Sb1 Sc2 Te1 (space group R-3m, #166) / SCAN / density of states within about 0.2 eV of the Fermi level 0.517 states/eV per atom / mean Fermi velocity 4.877 10⁵ m/s
ZrTaNb2 (space group Fm-3m) / DFT-HSE06 / density of states within about 0.2 eV of the Fermi level 1.274 states/eV per atom / mean Fermi velocity 5.550 10⁵ m/s
C1 Hf2 N1 Ta1 (space group R3m, #160) / DFT-HSE06 / density of states within about 0.2 eV of the Fermi level 0.165 states/eV per atom
gallium titanium oxide (GaTiO) (space group P4/nmm, #129) / DFT-HSE06 / density of states within about 0.2 eV of the Fermi level 0.320 states/eV per atom / shear modulus (Hill average) 51.08 GPa / Young's modulus (Hill average) 130.9 GPa / elastic constant C11 82.45 GPa / elastic constant C12 63.83 GPa / elastic constant C13 54.70 GPa
As1 La1 O1 Rh1 (space group P4/nmm, #129) / DFT-PBEsol / density of states within about 0.2 eV of the Fermi level 0.526 states/eV per atom / shear modulus (Hill average) 48.27 GPa / Young's modulus (Hill average) 125.1 GPa / elastic constant C11 193.6 GPa / elastic constant C12 66.63 GPa / elastic constant C13 76.00 GPa
ruthenium nickel silicide (RuNiSi2) (space group P4mm, #99) / DFT-r2SCAN / density of states within about 0.2 eV of the Fermi level 0.423 states/eV per atom / mean Fermi velocity 2.739 10⁵ m/s / Drude plasma energy (mean over directions) 3.167 eV / Drude plasma energy (in the basal plane) 2.916 eV / Drude plasma energy (along c) 3.617 eV / resistivity times mean free path, ρλ (mean over directions) 21.63 10⁻¹⁶ Ω m²
platinum telluride (PtTe3) (space group P4/mmm, #123) / MS-PBEl / density of states within about 0.2 eV of the Fermi level 0.468 states/eV per atom
As1 S1 Sc2 (space group P63/mmc, #194) / MN15-L / density of states within about 0.2 eV of the Fermi level 0.424 states/eV per atom